DFT results

Q: What does PBEsol ΔSCF on r²SCAN+rVV10 geometries give for a Si atom (in C6H15O3Si; bonded to 3 O, and to O of the surface) of the adsorbed product of the step O-H* + Si(OEt)4 → O-Si(OEt)3* + EtOH on (101) surface of α-cristobalite SiO2 with a single-silanol density of 4.9 nm⁻² (surface concentration Γ = 0.61 nm⁻²) (remark: not checked against measurements; the product may have lower forms)?
A: The core-level Si 2p3/2 binding-energy shift (relative to Si bonded to 4 O in gaseous Si(OEt)4) is 0.72 eV.

Q: What does PBEsol ΔSCF on r²SCAN+rVV10 geometries give for a Si atom (in C6H14NSi; bonded to N, and to 3 Ru of the surface) of reacted SiH3(NiPr2) (split into C6H14NSi (on Ru) and 3 × H (on Ru)) on uncovered (0001) face of ruthenium (surface concentration Γ = 0.99 nm⁻²) (remark: not checked against measurements; other products may be lower)?
A: The Si 2p3/2 binding energy plus the adsorbate-free surface's work function, minus the 2p3/2 binding energy of Si bonded to 3 H and N in gaseous SiH3(NiPr2) is -1.93 eV.

Task: estimate the HSE06 ΔSCF on r²SCAN+rVV10 geometries result for a Si atom (in C4H12NSi; bonded to 2 H and N, and to Si of the surface) of the adsorbed product of the step Si-H* + SiH2(NEt2)2 → Si-SiH2(NEt2)* + HNEt2 on Si(100)-(2×1), with one H on each dimer atom (coverage 0.85 per nm²) (remark: not checked against measurements; the product may have lower forms).
Answer: core-level Si 2p3/2 binding-energy shift (relative to Si bonded to 2 H and 2 N in gaseous SiH2(NEt2)2) -1.22 eV

Task: estimate the r²SCAN ΔSCF on r²SCAN+rVV10 geometries result for a Si atom (bonded to 2 Cl, and to O of the surface) of intact adsorbed SiCl2 on amorphous Al2O3 surface at a coverage of 7.2 OH per nm² (surface concentration Γ = 0.90 nm⁻²) (remark: not checked against measurements; one small patch, and a learned potential made the glass; the surface is metastable, as it has a lower form; at best metastable, as a reacted form is lower; a bond of the surface opens).
Answer: Si 2p3/2 CLS relative to Si coordinated to 2 Cl in an isolated SiCl2 molecule -2.61 eV, initial-state contribution to the silicon 2p3/2 chemical shift from silicon with 2 bonded chlorine neighbours in SiCl2 vapour -1.38 eV and final-state contribution to the Si 2p3/2 core-level shift relative to Si bonded to 2 Cl in gas-phase SiCl2 -1.23 eV

Task: estimate the PBEsol ΔSCF on r²SCAN+rVV10 geometries result for a Si atom (bonded to 2 H and 2 N, and to Si of the surface) of intact adsorbed SiH2(NEt2)2 on clean C54-TiSi2(001) slab (surface concentration Γ = 0.64 nm⁻²) (remark: not checked against measurements; the thin slab distorts; the surface is metastable, as it has a lower form; partly dissociated, with a bond stretched by over 18%).
Answer: core-level Si 2p3/2 binding-energy shift (relative to Si bonded to 2 H and 2 N in gaseous SiH2(NEt2)2, after adding the adsorbate-free surface's work function) -2.12 eV

Q: What does r²SCAN ΔSCF on r²SCAN+rVV10 geometries give for a Si atom (in C3H9Si; bonded to 3 C, and to S of the surface) of the adsorbed product of the step S-H* + SiMe3(NMe2) → S-SiMe3* + HNMe2 on zinc-blende ZnS(110), with one H2S for each top Zn, a third of them split into SH and H (coverage 0.82 per nm²) (remark: not checked against measurements; the surface is metastable, as it has a lower form; the product may have lower forms)?
A: The ΔBE(Si 2p3/2) vs. Si bonded to N and 3 C in Me3SiNMe2(g) is 0.03 eV, the initial-state part of the Si 2p3/2 shift (relative to Si bonded to N and 3 C in gaseous SiMe3(NMe2)) is 1.34 eV and the final-state (screening) part of the Si 2p3/2 shift (relative to Si bonded to N and 3 C in gaseous SiMe3(NMe2)) is -1.31 eV.

Task: estimate the PBEsol ΔSCF on r²SCAN+rVV10 geometries result for a Si atom (in Cl3Si; bonded to 3 Cl, and to Si of the surface) of reacted SiCl4 (split into Cl3Si (on Ni and Si) and Cl (on Si)) on NiSi(010) (clean surface, Pnma indexing, b = shortest axis) (surface concentration Γ = 0.89 nm⁻²) (remark: not checked against measurements; the thin slab distorts; the surface is metastable, as it has a lower form; other products may be lower).
Answer: ΔEB(Si 2p3/2) relative to Si bound to 4 Cl in SiCl4(g), with the adsorbate-free work function φ added to the Fermi-referenced EB -3.40 eV

Task: estimate the HSE06 ΔSCF on r²SCAN+rVV10 geometries result for a Si atom (in H2ISi; bonded to 2 H and I, and to O of the surface) of reacted SiH2I2 (split into H2ISi (on O and Zr) and I (on Zr)) on clean monoclinic ZrO2(-111) slab (surface concentration Γ = 0.75 nm⁻²) (remark: not checked against measurements; other products may be lower).
Answer: Si 2p3/2 XPS chemical shift vs. Si bonded to 2 H and 2 I in SiH2I2 vapor -1.11 eV

Task: estimate the PBEsol ΔSCF on r²SCAN+rVV10 geometries result for a Si atom (bonded to H and 3 C) of intact adsorbed SiHMe3 on amorphous HfO2 with 6.7 OH per nm² (coverage 0.84 per nm²) (remark: not checked against measurements; one small patch, and a learned potential made the glass).
Answer: core-level Si 2p3/2 binding-energy shift (relative to Si bonded to H and 3 C in gaseous SiHMe3) -0.67 eV

Task: estimate the r²SCAN ΔSCF on r²SCAN+rVV10 geometries result for a Si atom (bonded to 3 H and N; one of 3 alike) of intact adsorbed trisilylamine on (111) surface of iridium with 25% of its fcc hollows occupied by oxygen in a 2×2 superstructure (surface concentration Γ = 0.98 nm⁻²) (remark: not checked against measurements; at best metastable, as a reacted form is lower).
Answer: Si 2p3/2 binding energy plus the adsorbate-free surface's work function, minus the 2p3/2 binding energy of Si bonded to 3 H and N in gaseous SiH3(NSi2H6) -0.88 eV, initial-state part of the Si 2p3/2 shift (relative to Si bonded to 3 H and N in gaseous SiH3(NSi2H6), after adding the adsorbate-free surface's work function) 1.23 eV and final-state (screening) part of the Si 2p3/2 shift (relative to Si bonded to 3 H and N in gaseous SiH3(NSi2H6), after adding the adsorbate-free surface's work function) -2.11 eV

Q: What does r²SCAN ΔSCF on r²SCAN+rVV10 geometries give for a Si atom (in H2ISi; bonded to 2 H and I, and to Ge of the surface) of reacted SiH2I2 (split into H2ISi (on Ge and Si) and I (on Si)) on adsorbate-free (100) surface of Si0.5Ge0.5 with p(2×2)-ordered tilted dimers (surface concentration Γ = 0.82 nm⁻²) (remark: not checked against measurements; one random arrangement of the alloy; other products may be lower; less sure, as electrons probably drifted into a level that the hole pulls down)?
A: The Si 2p3/2 XPS chemical shift vs. Si bonded to 2 H and 2 I in SiH2I2 vapor is -2.15 eV and the electronic relaxation component of the Si 2p3/2 core-electron binding energy (CEBE) shift from Si coordinated by 2 H and 2 I in gas-phase SiH2I2 is -2.17 eV.

Task: estimate the r²SCAN ΔSCF on r²SCAN+rVV10 geometries result for a Si atom (in Cl5Si2; bonded to 2 Cl and Si, and to O of the surface) of reacted Si2Cl6 (split into Cl5Si2 (on O) and Cl (on Ga)) on amorphous InGaZnO4 surface at a coverage of 6.9 OH per nm² (surface concentration Γ = 0.86 nm⁻²) (remark: not checked against measurements; one small patch, and a learned potential made the glass; the surface is metastable, as it has a lower form; other products may be lower).
Answer: Si 2p3/2 core-level shift with respect to Si bound to 3 Cl and another Si in gaseous Si2Cl6 -1.75 eV, Si 2p3/2 chemical shift in the initial-state approximation, referenced to silicon bonded to 3 Cl and one Si in the free Si2Cl6 molecule -0.83 eV and core-hole screening contribution to the Si 2p3/2 binding energy shift with respect to Si bound to 3 Cl and another Si in gaseous Si2Cl6 -0.92 eV

Q: What does PBEsol ΔSCF on r²SCAN+rVV10 geometries give for a Si atom (in SiH3; bonded to 3 H, and to 3 Mo of the surface) of the adsorbed product of the step SiH4 → SiH3* + H* on uncovered (110) face of molybdenum (surface concentration Γ = 0.89 nm⁻²) (remark: not checked against measurements; the product may have lower forms)?
A: The ΔEB(Si 2p3/2) relative to Si bound to 4 H in SiH4(g), with the adsorbate-free work function φ added to the Fermi-referenced EB is -2.58 eV.

Q: What does r²SCAN ΔSCF on r²SCAN+rVV10 geometries give for a Si atom (bonded to 2 H and 2 Cl, and to Al of the surface) of intact adsorbed SiH2Cl2 on bare Al(111) (coverage 0.91 per nm²) (remark: not checked against measurements; partly dissociated, with a bond stretched by over 18%; at best metastable, as a reacted form is lower)?
A: The Si 2p3/2 XPS chemical shift vs. Si bonded to 2 H and 2 Cl in SiH2Cl2 vapor with the adsorbate-free surface's work function added is -4.46 eV, the initial-state effect on the Si 2p3/2 XPS shift from Si bound to 2 H and 2 Cl in the free SiH2Cl2 molecule, vacuum-referenced by adding the adsorbate-free surface's work function is -1.36 eV and the final-state (screening) part of the Si 2p3/2 shift (relative to Si bonded to 2 H and 2 Cl in gaseous SiH2Cl2, after adding the adsorbate-free surface's work function) is -3.10 eV.

Task: estimate the r²SCAN ΔSCF on r²SCAN+rVV10 geometries result for a Si atom (bonded to 2 H and 2 Cl) of intact adsorbed SiH2Cl2 on clean (110)-oriented RuAl surface (surface concentration Γ = 1.00 nm⁻²) (remark: not checked against measurements; at best metastable, as a reacted form is lower).
Answer: Si 2p3/2 XPS chemical shift vs. Si bonded to 2 H and 2 Cl in SiH2Cl2 vapor with the adsorbate-free surface's work function added -1.63 eV, initial-state effect on the Si 2p3/2 XPS shift from Si bound to 2 H and 2 Cl in the free SiH2Cl2 molecule, vacuum-referenced by adding the adsorbate-free surface's work function 1.05 eV and final-state (screening) part of the Si 2p3/2 shift (relative to Si bonded to 2 H and 2 Cl in gaseous SiH2Cl2, after adding the adsorbate-free surface's work function) -2.68 eV

Q: What does PBEsol ΔSCF on r²SCAN+rVV10 geometries give for a Si atom (bonded to 4 F, and to W of the surface) of intact adsorbed SiF4 on uncovered (110) face of tungsten (surface concentration Γ = 0.88 nm⁻²) (remark: not checked against measurements; partly dissociated, with a bond stretched by over 18%; at best metastable, as a reacted form is lower)?
A: The ΔEB(Si 2p3/2) relative to Si bound to 4 F in SiF4(g), with the adsorbate-free work function φ added to the Fermi-referenced EB is -4.82 eV.